Computed values

With ωB97M-V/SMD//B3LYP-D4, we obtain for the aqueous oxidation of the In-As bond of In(OH)2(H2O)-AsH2 (a cluster model of InAs) by Cl2 (3 further explicit waters, etchant at 1 mol/L, multistep oxidation) (remark: this method missed its lab check; includes the metal's uptake of water; the metal may hold too few waters) an electronic energy of the first intermediate relative to the separated reactants (with the bond whole and a new group other than water on the metal after the oxidant has split) of -339.6 kJ/mol and an electronic energy of the second intermediate relative to the separated reactants (with the bond whole and a new group other than water on the metal after the oxidant has split) of -336.0 kJ/mol.